1. Ti at an Ni site in a-Ni$_{50}$Ta$_{50}$, averaged over sites: PBEsol on r2SCAN geometries (remark: not checked against measurements; a learned potential made the glass; some hops end in hardly any well; only 1 site gave a value; sites were chosen for an easy hop of the host's atom) migration energy for exchange with a neighbouring Ni vacancy 2.76 eV